Calculated properties

* TlF (P63/mmc): PET-MAD-S 1.6 (machine-learned potential) (remark: doubtful: it includes the strain energy of another functional's geometry) total energy with respect to the Pbcm structure 84.43 meV atom⁻¹